First-principles data

| crystal | case | method | remark | result |
|---|---|---|---|---|
| amorphous In-Ga-Zn oxide (In:Ga:Zn = 1:4:1) | O atom (bonded to 1 In, 1 Ga and 1 Zn; 3.25 Å from the defect) at an O vacancy (charge 0; the missing O was bonded to 1 In, 1 Ga and 2 Zn; nearest metals Zn at 1.7 Å, In at 1.7 Å, Zn at 1.8 Å, Ga at 2.4 Å and Ga at 3.6 Å) | HSE06 on r2SCAN geometries | such values missed their lab check; a learned potential made the glass | C_Q(¹⁷O) 4.73 MHz |
| amorphous InGaZnO4 (cooled at 3 K/ps) | O atom (bonded to 1 In and 2 Ga at 1.86 to 2.15 Å), defect-free, quenched sample 6 | HSE06 on r2SCAN geometries | such values missed their lab check; a learned potential made the glass | C_Q(¹⁷O) 4.17 MHz |
| amorphous multicomponent oxide with In, Ga and Zn cations in a mole ratio of 2:3:1 | O atom (bonded to 3 In at 2.05 to 2.16 Å), undefected host, quenched structure no. 5 | r2SCAN | such values missed their lab check; a learned potential made the glass | C_Q(¹⁷O) 4.07 MHz; EFG asymmetry parameter η 0.46 |
| a-InGaO (In:Ga = 1:2) | O atom (bonded to 1 In and 3 Ga; 2.75 Å from the defect) at an O vacancy (charge +2; the missing O was bonded to 1 In and 2 Ga; nearest metals In at 2.4 Å, Ga at 2.5 Å, Ga at 2.6 Å, Ga at 2.8 Å and Ga at 3.2 Å) | HSE06 on r2SCAN geometries | such values missed their lab check; a learned potential made the glass; includes a lasting rearrangement of the glass | C_Q(¹⁷O) 3.86 MHz |
| a-InZnO (In:Zn = 2:1) | O atom (bonded to 3 In and 1 Zn; 3.97 Å from the defect) at an O vacancy holding one H (charge -1; as H on metal; the missing O was bonded to 3 In; nearest metals In at 1.8 Å, In at 2.1 Å, In at 2.7 Å, In at 3.5 Å and In at 3.6 Å) | HSE06 on r2SCAN geometries | such values missed their lab check; a learned potential made the glass; it may ionize in a larger cell; metals trap two of the electrons, and in HSE06 such forms are almost never as stable as charge +1 | C_Q(¹⁷O) 1.72 MHz |
| a-InGaO (In:Ga = 1:5) | O atom (bonded to 1 In and 2 Ga at 1.89 to 2.13 Å), undefected host, quenched structure no. 7 | r2SCAN | such values missed their lab check; a learned potential made the glass | C_Q(¹⁷O) 5.61 MHz; EFG asymmetry parameter η 0.76 |